Simulation summary

With transition-state theory on r²SCAN+rVV10, we obtain for (cyclopentadienyl)trimethoxohafnium adsorbed on a full inhibitor layer of butanethiol (bound by BuSH + OH* → C4H9S* + H2O; 3.3 per nm²), less one molecule per cell, on amorphous HfO2 with 6.7 OH per nm² (1.19 nm² cell) (remark: not checked against measurements; one patch of a glass that a learned potential made; with estimated vibrations) an activation energy of non-dissociative desorption at 250 °C (Arrhenius) of 1.54 eV, a log₁₀ of the Arrhenius prefactor for desorption of the intact molecule, in s⁻¹, at 250 °C of 21.8, a log10 of the molecular desorption rate constant in s⁻¹ at 150 °C of 3.5, a log10 of the molecular desorption rate constant in s⁻¹ at 250 °C of 7.0 and a log10 of the molecular desorption rate constant in s⁻¹ at 350 °C of 9.4.
With transition-state theory on HSE06-D3(BJ)//r²SCAN+rVV10, we obtain for dicobalt hexacarbonyl tert-butylacetylene adsorbed on a full inhibitor layer of (dimethylamino)trimethylsilane (bound by SiMe3(NMe2) + H* → SiC3H9* + C2H7N; 2.8 per nm²), less one molecule per cell, on a-SiO₂ slab with 4.1 surface OH per nm² (1.45 nm² of surface per supercell) (remark: not checked against measurements; one patch of a glass that a learned potential made; the slab has a lower form; with estimated vibrations) an activation energy of non-dissociative desorption at 250 °C (Arrhenius) of 0.83 eV, a log10 of the molecular desorption rate constant in s⁻¹ at 150 °C of 9.0, a log10 of the molecular desorption rate constant in s⁻¹ at 250 °C of 10.9 and a log10 of the molecular desorption rate constant in s⁻¹ at 350 °C of 12.2.
Calculations on MoO2Cl2 adsorbed on a full inhibitor layer of butylamine (bound by BuNH2 → C4H10N* + ½ H2; 5.6 per nm²), less one molecule per cell, on clean TiN (100) facet (1.78 nm² of surface per supercell) with transition-state theory on optB88-vdW//r²SCAN+rVV10 (remark: not checked against measurements; with estimated vibrations) yield an activation energy of non-dissociative desorption at 400 °C (Arrhenius) of 4.40 eV, a log10 of the molecular desorption rate constant in s⁻¹ at 250 °C of -23.4, a log10 of the molecular desorption rate constant in s⁻¹ at 400 °C of -13.9 and a log10 of the molecular desorption rate constant in s⁻¹ at 550 °C of -7.9.